First-principles data

[HSE06 hybrid DFT] ZrCr2Al4 (space group I4/mmm, No. 139), (1 0 1) surface plane, thickness t = 11.8 Å: calculated band gap = 0.00 eV
[DFT-LDA] Ga4AlAs4Sb (space group R3m, No. 160), (11-20) surface plane, thickness t = 8.1 Å: calculated minimum direct band gap = 1.228 eV
[HSE06 hybrid DFT] Sn2Ge5Si5 (space group P-4m2, No. 115), neutral germanium-on-silicon antisite (Ge_Si) (next to 4 Sn), cell size N_atoms = 48: calculated maximum gap around the Fermi energy = 0.769 eV, calculated E_LUMO − E_HOMO = 0.769 eV
[MACE-MPA-0 (machine-learned potential)] Ga2Al6As5Sb3 (space group Cm, No. 8), neutral vacancy on the antimony sublattice (V_Sb) (site 1 of 3), 48-atom host supercell, chemical potentials taken from the elemental phases: energy of formation = 2.29 eV
[r2SCAN meta-GGA] In4Al2P5Sb (space group P1, No. 1), selenium-for-phosphorus substitution (Se_P) (site 4 of 5), 1 of 10 replaced: calculated maximum gap around the Fermi energy = 0.681 eV, calculated E_LUMO − E_HOMO = 0.000 eV
[DFT-LDA] BiInSe3 (space group Pnma, No. 62), (1 0 0) surface plane, thickness t = 9.8 Å (remark: doubtful: it includes the strain energy of another functional's geometry): E_surf = 0.43 J m-2
[DFT (PBEsol)] Ta5Nb2Co6 (space group R-3m): formation energy = -0.28 eV atom⁻¹
[r2SCAN meta-GGA] SrCa2Zn2 (space group P4/mbm, No. 127) (remark: doubtful: the k-mesh, or the interpolation on it, may be too coarse): lattice constant a = 8.027 Å, c lattice constant = 4.740 Å